Computed values

We ran HSE06 on an Ir-on-Al substitution in alpha-Al$_{2}$O$_{3}$ (charge +2, spin 1, about C1 symmetry, nucleus: O with 3 Al at 1.88 to 2.04 Å and 1 Ir at 1.95 Å, 1.95 Å from the atom with the most spin) and found that its isotropic ¹⁷O hyperfine coupling a is -4.05 MHz, its axial ¹⁷O hyperfine coupling b (A∥ = a + 2b) is -7.41 MHz, its net spin on the atom (in its Voronoi cell) is 0.080 electrons, its net s spin on the atom (in its PAW sphere) is 0.001 electrons and its net p spin on the atom (in its PAW sphere) is 0.061 electrons. We ran HSE06 on the O vacancy complexed with an As-on-Ge substitution in rutile GeO$_{2}$ (charge 0, spin 1/2, about Cs symmetry, nucleus: O with 2 Ge at 1.83 to 1.92 Å and 1 As at 1.97 Å, 1.92 Å from the atom with the most spin) (remark: this charge is never the stable one) and found that its isotropic ¹⁷O hyperfine coupling a is -26.1 MHz, its axial ¹⁷O hyperfine coupling b (A∥ = a + 2b) is -15.0 MHz, its quadrupole coupling eQVzz/h of ¹⁷O is 7.36 MHz, its field-gradient asymmetry η is 0.39, its net spin on the atom (in its Voronoi cell) is 0.085 electrons and its net s spin on the atom (in its PAW sphere) is 0.003 electrons. When a W-on-Hf substitution complexed with a Sc-on-Hf substitution in monoclinic HfO$_{2}$ (charge +2, spin 1/2, about C1 symmetry, nucleus: O with 3 Hf at 2.03 to 2.16 Å, 2.75 Å from the atom with the most spin) is calculated with HSE06, the isotropic ¹⁷O hyperfine coupling a is -9.26 MHz, the axial ¹⁷O hyperfine coupling b (A∥ = a + 2b) is -10.0 MHz, the quadrupole coupling eQVzz/h of ¹⁷O is -1.29 MHz, the field-gradient asymmetry η is 0.53, the net spin on the atom (in its Voronoi cell) is 0.057 electrons and the net s spin on the atom (in its PAW sphere) is 0.002 electrons. We ran PBEsol on HSE06 geometries on a Sn-on-Zn substitution complexed with a Mg-on-Zn substitution in ZnO (charge +1, spin 1/2, about Cs symmetry, nucleus: O with 1 Sn at 2.03 Å and 3 Zn at 2.04 Å, 2.03 Å from the atom with the most spin) (remark: probably depends on the cell's size) and found that its isotropic ¹⁷O hyperfine coupling a is -91.6 MHz, its axial ¹⁷O hyperfine coupling b (A∥ = a + 2b) is -6.44 MHz, its quadrupole coupling eQVzz/h of ¹⁷O is -2.89 MHz and its net spin on the atom (in its Voronoi cell) is 0.057 electrons. We ran DD-PBE0 on HSE06 geometries on a Na interstitial defect complexed with a C-on-Si substitution in quartz (SiO$_{2}$) (P3$_{2}$21) (charge 0, spin 1/2, about C1 symmetry, nucleus: O with 1 C at 1.38 Å, 1 Si at 1.65 Å and 1 Na at 2.28 Å, 1.38 Å from the atom with the most spin) and found that its isotropic ¹⁷O hyperfine coupling a is -12.8 MHz, its axial ¹⁷O hyperfine coupling b (A∥ = a + 2b) is -15.2 MHz, its quadrupole coupling eQVzz/h of ¹⁷O is -9.18 MHz and its net spin on the atom (in its Voronoi cell) is 0.076 electrons. We ran DD-PBE0 on HSE06 geometries on a Cd-on-Zr substitution in monoclinic ZrO$_{2}$ (P2$_{1}$/c) (charge -1, spin 1/2, about C1 symmetry, nucleus: O with 3 Zr at 2.14 to 2.24 Å and 1 Cd at 2.34 Å, 2.68 Å from the atom with the most spin) (remark: this charge is never the stable one) and found that its isotropic ¹⁷O hyperfine coupling a is -4.35 MHz, its axial ¹⁷O hyperfine coupling b (A∥ = a + 2b) is -5.69 MHz, its quadrupole coupling eQVzz/h of ¹⁷O is -0.89 MHz and its net spin on the atom (in its Voronoi cell) is 0.032 electrons. We ran r²SCAN on HSE06 geometries on Si on the Hf site complexed with Si on the Hf site in HfSiO$_{4}$ (I4$_{1}$/amd) (charge +3, spin 3/2, about C1 symmetry, nucleus: O with 1 Si at 1.71 Å and 1 Hf at 2.33 Å, 3.05 Å from the atom with the most spin) (remark: in a test radical the isotropic part was over 25% off the all-electron value) and found that its isotropic ¹⁷O hyperfine coupling a is -33.2 MHz and its axial ¹⁷O hyperfine coupling b (A∥ = a + 2b) is -39.1 MHz. When Li on Mg's site next to Na on Mg's site in MgO (Fm-3m) (charge -1, spin 1/2, about Cs symmetry, nucleus: O with 6 Mg at 2.11 to 2.17 Å, 2.7 Å from the atom with the most spin) is calculated with HSE06 (remark: HSE06, which gave the structure, may spread the hole too far), the isotropic ¹⁷O hyperfine coupling a is -16.7 MHz, the axial ¹⁷O hyperfine coupling b (A∥ = a + 2b) is -23.6 MHz, the quadrupole coupling eQVzz/h of ¹⁷O is -2.77 MHz, the field-gradient asymmetry η is 0.19, the net spin on the atom (in its Voronoi cell) is 0.140 electrons and the net s spin on the atom (in its PAW sphere) is 0.003 electrons. When a Ga-on-Hf substitution complexed with a F-on-O substitution in ordered Hf$_{0.5}$Zr$_{0.5}$O$_{2}$ (Pc) (polar orthorhombic phase, Hf and Zr in alternate (001) planes, charge +1, spin 1/2, on the O site with 2 Hf and 1 Zr at a mean 2.11 Å, about C1 symmetry, nucleus: O with 1 Ga at 2.02 Å, 1 Zr at 2.37 Å and 1 Hf at 2.40 Å, with the most spin) is calculated with r²SCAN on HSE06 geometries (remark: a lower, rearranged state exists; in a test radical the isotropic part was over 25% off the all-electron value), the isotropic ¹⁷O hyperfine coupling a is -101 MHz and the axial ¹⁷O hyperfine coupling b (A∥ = a + 2b) is -120 MHz. When the O vacancy complexed with a Ca-on-Ga substitution in monoclinic Ga$_{2}$O$_{3}$ (charge +3, spin 1, on the Ga site with 4 O at a mean 1.84 Å and the O site with 3 Ga at a mean 1.91 Å, about C1 symmetry, nucleus: O with 3 Ga at 1.84 to 1.98 Å, 2.55 Å from the atom with the most spin) is calculated with HSE06, the isotropic ¹⁷O hyperfine coupling a is -14.2 MHz, the axial ¹⁷O hyperfine coupling b (A∥ = a + 2b) is -10.5 MHz, the quadrupole coupling eQVzz/h of ¹⁷O is 3.46 MHz, the field-gradient asymmetry η is 0.06, the net spin on the atom (in its Voronoi cell) is 0.119 electrons and the net s spin on the atom (in its PAW sphere) is 0.004 electrons. When an Ir-on-Ti substitution in tetragonal TiSrO$_{3}$ (charge +1, spin 1, about C1 symmetry, nucleus: O with 1 Ir at 1.96 Å, 1 Ti at 2.00 Å and 2 Sr at 2.65 to 2.75 Å, 1.96 Å from the atom with the most spin, mean of 2 alike) is calculated with HSE06 (remark: some of the distortion may be the host's own), the isotropic ¹⁷O hyperfine coupling a is -2.04 MHz, the axial ¹⁷O hyperfine coupling b (A∥ = a + 2b) is -5.68 MHz, the quadrupole coupling eQVzz/h of ¹⁷O is -6.19 MHz, the field-gradient asymmetry η is 0.35, the net spin on the atom (in its Voronoi cell) is 0.063 electrons and the net s spin on the atom (in its PAW sphere) is 0.001 electrons. When interstitial O complexed with an Al-on-Y substitution in cubic Y$_{2}$O$_{3}$ (charge +1, spin 1/2, on the Y site with 6 O at a mean 2.28 Å, about C1 symmetry, nucleus: O with 3 Y at 2.25 to 2.34 Å and 1 O at 2.52 Å, with the most spin) is calculated with PBEsol on HSE06 geometries (remark: this charge is never the stable one), the isotropic ¹⁷O hyperfine coupling a is -21.5 MHz, the axial ¹⁷O hyperfine coupling b (A∥ = a + 2b) is -80.9 MHz, the quadrupole coupling eQVzz/h of ¹⁷O is -8.87 MHz and the net spin on the atom (in its Voronoi cell) is 0.552 electrons. We ran DD-PBE0 on HSE06 geometries on F on O's site next to N on O's site in ZrSiO4 (I41/amd) (charge +1, spin 1/2, about Cs symmetry, nucleus: O with 1 Si at 1.63 Å and 2 Zr at 2.12 to 2.30 Å, 2.78 Å from the atom with the most spin, mean of 2 alike) and found that its isotropic ¹⁷O hyperfine coupling a is -10.2 MHz, its axial ¹⁷O hyperfine coupling b (A∥ = a + 2b) is -4.43 MHz, its quadrupole coupling eQVzz/h of ¹⁷O is -2.72 MHz and its net spin on the atom (in its Voronoi cell) is 0.025 electrons. We ran PBEsol on HSE06 geometries on Hg on Sn's site in rutile SnO2 (P42/mnm) (charge +1, spin 1/2, about C2h symmetry, nucleus: O with 2 Sn at 2.03 to 2.04 Å and 1 Hg at 2.21 Å, with the most spin, mean of 2 alike) and found that its isotropic ¹⁷O hyperfine coupling a is -41.2 MHz, its axial ¹⁷O hyperfine coupling b (A∥ = a + 2b) is -41.3 MHz, its quadrupole coupling eQVzz/h of ¹⁷O is 8.41 MHz and its net spin on the atom (in its Voronoi cell) is 0.263 electrons. We ran PBEsol on HSE06 geometries on a Zr-on-La substitution complexed with a Si-on-La substitution in hexagonal La$_{2}$O$_{3}$ (P-3m1) (charge +1, spin 1/2, about Cs symmetry, nucleus: O with 1 Si at 1.65 Å, 1 Zr at 2.45 Å and 2 La at 2.62 Å, 2.45 Å from the atom with the most spin) (remark: this charge is never the stable one) and found that its isotropic ¹⁷O hyperfine coupling a is -15.1 MHz, its axial ¹⁷O hyperfine coupling b (A∥ = a + 2b) is -0.96 MHz, its quadrupole coupling eQVzz/h of ¹⁷O is -2.77 MHz and its net spin on the atom (in its Voronoi cell) is 0.041 electrons. We ran PBEsol on HSE06 geometries on Al on Si's site next to F on O's site in Si2N2O (Cmc21) (charge -1, spin 1/2, about C1 symmetry, nucleus: O with 2 Si at 1.62 to 1.63 Å, 3.9 Å from the atom with the most spin) (remark: this charge is never the stable one) and found that its isotropic ¹⁷O hyperfine coupling a is -11.0 MHz, its axial ¹⁷O hyperfine coupling b (A∥ = a + 2b) is -0.67 MHz, its quadrupole coupling eQVzz/h of ¹⁷O is -5.06 MHz and its net spin on the atom (in its Voronoi cell) is 0.006 electrons.